Simulation summary

compound, space group, method, remark, formation energy [eV per atom]
HgZnSSe, #186, DFT (LDA), -, -0.48
NbPt, #123, DFT (LDA), -, -0.70
V3Cu5, #38, PET-OMat-S (machine-learned potential), -, 0.18
InGaAsBi, #156, DFT-PBEsol, -, -0.06
Mg2AuGa3, Pmm2, WC, doubtful: it includes the strain energy of another functional's geometry, -0.26
BaCaZn2Ga2, #164, PET-OMat-S (machine-learned potential), -, -0.39
Zr2PdAl2, P4/mbm, r2SCAN+rVV10, doubtful: it includes the strain energy of another functional's geometry, -0.67
W4GaGe, #123, SCAN+rVV10, doubtful: it includes the strain energy of another functional's geometry, 0.20
Y2H2O2SeS, #6, SevenNet-0 (machine-learned potential), -, -1.99
AgInSnTe4, #82, DFT-r2SCAN, -, -0.30
CaCdBr2, #166, DFT (LDA), doubtful: it includes the strain energy of another functional's geometry, -1.47
ScAgCuSn, #216, SevenNet-l3i5 (machine-learned potential), -, -0.28